Mo3Se4Te4W (Cm) by PET-OMat-S+D3(BJ) (machine-learned potential) => E_form -0.42 eV per atom
IrCo2 (P-6m2), (11-20) surface, 6.5 Å film by HISS (remark: not the ground state; doubtful: the run may have ended in a false, metastable or unconverged electronic or spin state) => spin polarization near EF 57.76 %, largest local spin magnetic moment μ_spin 2.395 μB
As2CoRh (P21/m) by r2SCAN-L (remark: doubtful: it includes the strain energy of another functional's geometry) => E_form -0.32 eV per atom
ScVO3 (R-3) by PBEsol+SOC => DOS near EF (about ±0.2 eV) 0.578 states/eV per atom, largest local spin magnetic moment μ_spin 1.767 μB, maximum absolute m_orb over all atomic sites 0.053 μB
gallium(II) sulfide (R-3m), germanium substitutional on gallium, site fraction 1/14 by DFT-LDA (remark: doubtful: it includes the strain energy of another functional's geometry) => ΔE_sub 1.95 eV
LaNi2O5Y (Pm) by r2SCAN0 => energy relative to the composition-weighted average of La2Ni2O5 and Y2Ni2O5 in their P42/m forms 14.75 meV per atom
Ag3Pd5 (Imm2) by AM05 => DOS near EF (about ±0.4 eV) 0.966 states/eV per atom
Hf3S3Se5Zr (P1), chlorine substitutional on selenium (site 1 of 5), site fraction 1/10 by B3LYP (remark: doubtful) => net magnetic moment of the simulation cell (spin only) 0.499 μB, largest local spin magnetic moment μ_spin 0.089 μB
Ge6SSeTe4 (P3m1), chlorine substitutional on sulfur, site fraction 1/4 by HSE06 hybrid DFT => calculated largest energy gap near the Fermi level 0.567 eV, calculated electronic gap between occupied and empty levels 0.000 eV
Zn3S2Se (P31m), (10-10) surface, 17.3 Å film by GGA-PBEsol => ionization potential (IP) 5.86 eV
(010) CrN3Zr2 surface (Immm), 6.7 Å thick by HISS => calculated Eg 0.00 eV
Al4Nb2Y (I4/mmm) by OFR2 (remark: doubtful: the average over energy may be far from the value at the Fermi level itself, and can even change the other way) => DOS near EF (about ±0.4 eV) 0.593 states/eV per atom
B2MnW2 (P4/mbm), iron substitutional on manganese, site fraction 1/6 by r2SCAN+rVV10 (remark: not the ground state) => DOS near EF (about ±0.4 eV) 0.345 states/eV per atom, spin polarization near EF -9.19 %, net magnetic moment of the simulation cell (spin only) 14.46 μB, largest local spin magnetic moment μ_spin 2.483 μB
(101) Mo4NiTa5 surface (P4/mmm), 9.4 Å thick by vdW-DF-cx => workfunction 3.76 eV
Ga3Al2NP4 (Cm) by HSE06 hybrid DFT => mean atomic volume 18.2 Å³ per atom
Ba4PSn (P4/mmm), neutral phosphorus-on-tin antisite defect, supercell size: 24 atoms by r2SCAN meta-GGA => mean radial displacement of the defect's first coordination shell (positive outward) -0.116 Å, maximum host-atom displacement Δr_max 0.116 Å